First-principles data

Calculations on monoclinic CaMgZn4As4 [No. 10] ((001) in-plane biaxial strain of -3.6%, no out-of-plane cell relaxation) with LDA+U yield an energy relative to the unstrained structure of 29.40 meV per atom and an average in-plane stress (σxx + σyy)/2 (tensile > 0) of -7.359 GPa.